Simulation summary

formula, symmetry, system, theory, remark, result
MnFe2Co3, "Cmmm, No. 65", -, LDA, -, DOS within ~0.2 eV of EF 1.454 states/eV per atom; spin polarisation of the electronic states near the Fermi level -19.05 %; largest single-site spin moment (m_max) 2.505 μ_B
Ti2Ga5, "P4/mbm, No. 127", "(1 0 0) facet, 13.6 Å slab", r²SCAN+SOC, -, DOS within ~0.2 eV of EF 0.737 states/eV per atom
La2Pd6Sn, "P-3m1, No. 164", "(10-11) facet, 7.7 Å slab", mBEEF, -, DOS within ~0.2 eV of EF 0.415 states/eV per atom
ScPdGa, "P-6m2, No. 187", -, HSEsol, -, DOS within ~0.2 eV of EF 0.424 states/eV per atom; Fermi velocity averaged over the Fermi surface 5.857 10⁵ m/s
ordered Ta0.125Nb0.875, "I4/mmm, No. 139", "(1 0 0) facet, 6.9 Å slab", GGA-PBEsol, doubtful, DOS within ~0.2 eV of EF 1.269 states/eV per atom
Pt2Ni3Al5, "P4/mmm, No. 123", "(1 1 0) facet, 8.3 Å slab", r²SCAN, -, DOS within ~0.2 eV of EF 0.446 states/eV per atom
TaRuRhGe, -, "film with its surfaces parallel to the (100) planes, film thickness ~8 Å", vdW-DF-C09, -, DOS within ~0.2 eV of EF 0.738 states/eV per atom
Rh3Sn, "P6_3/mmc, No. 194", -, LDA, -, DOS within ~0.2 eV of EF 0.848 states/eV per atom
TiRuCoAl, "F-43m, No. 216", "(1 1 0) facet, 10.4 Å slab", r²SCAN, -, DOS within ~0.2 eV of EF 0.510 states/eV per atom
VAgAl2, "P4/mmm, No. 123", "(1 1 0) facet, 3.9 Å slab", HSE, -, DOS within ~0.2 eV of EF 0.154 states/eV per atom
CaCu2Si, "R-3m, No. 166", "(11-20) facet, 6.1 Å slab", LDA, -, DOS within ~0.2 eV of EF 0.462 states/eV per atom
CoNiCu2, "P-6m2, No. 187", "(11-20) facet, 4.9 Å slab", HSE, "doubtful: the cells may be in different spin or electronic states, so their differences needn't come from the stated change", DOS within ~0.2 eV of EF 0.338 states/eV per atom; spin polarisation of the electronic states near the Fermi level 0.43 %; largest single-site spin moment (m_max) 2.084 μ_B
W2CoPt, "I4/mmm, No. 139", -, GGA-PBEsol, -, DOS within ~0.2 eV of EF 0.774 states/eV per atom; Fermi velocity averaged over the Fermi surface 4.369 10⁵ m/s; Voigt–Reuss–Hill shear modulus 139.7 GPa; polycrystalline Young's modulus (Hill) 365.0 GPa; elastic stiffness c11 401.9 GPa; elastic stiffness c12 309.1 GPa
Y3MnAl3Si2, "P-62m, No. 189", "(10-10) facet, 11.8 Å slab", HSE03, not the ground state, DOS within ~0.2 eV of EF 0.375 states/eV per atom; spin polarisation of the electronic states near the Fermi level -30.05 %; largest single-site spin moment (m_max) 3.648 μ_B
zirconium monosulfide, "P4/nmm, No. 129", "(1 0 0) facet, 8.9 Å slab", LDA, -, DOS within ~0.2 eV of EF 0.682 states/eV per atom
MoMnGaC, "P-3m1, No. 164", -, GGA-PBEsol, -, DOS within ~0.2 eV of EF 0.445 states/eV per atom; spin polarisation of the electronic states near the Fermi level -32.99 %; Voigt–Reuss–Hill shear modulus 100.9 GPa; polycrystalline Young's modulus (Hill) 256.9 GPa; elastic stiffness c11 300.4 GPa; elastic stiffness c12 78.64 GPa
LaRhPdP2, "P4/nmm, No. 129", "(1 0 0) facet, 6.3 Å slab", r²SCAN+SOC, -, DOS within ~0.2 eV of EF 0.568 states/eV per atom
Ru5Co2, "R-3m, No. 166", "(11-20) facet, 4.0 Å slab", GGA-PBEsol, -, DOS within ~0.2 eV of EF 1.465 states/eV per atom; spin polarisation of the electronic states near the Fermi level -18.18 %; largest single-site spin moment (m_max) 1.810 μ_B
SrHgPb, "P6_3mc, No. 186", -, mBEEF, doubtful, DOS within ~0.2 eV of EF 0.204 states/eV per atom
Pt2Au, "I4/mmm, No. 139", "(1 1 0) facet, 7.9 Å slab", r²SCAN+SOC, -, DOS within ~0.2 eV of EF 1.081 states/eV per atom
Ru2GeSn, P4/mmm, "(110) surface, 6.5 Å film", r²SCAN, -, DOS within ~0.2 eV of EF 0.617 states/eV per atom
C14 Laves phase CaCd2, -, "(10-10) facet, 10.3 Å slab", v2-sregTM, -, DOS within ~0.2 eV of EF 0.632 states/eV per atom
CoCu2Al8, "C2/m, No. 12", "(0 0 1) facet, 14.9 Å slab", HSE, -, DOS within ~0.2 eV of EF 0.277 states/eV per atom
WB2, R-3m, "(11-20) surface, 7.5 Å film", HSE, -, DOS within ~0.2 eV of EF 0.359 states/eV per atom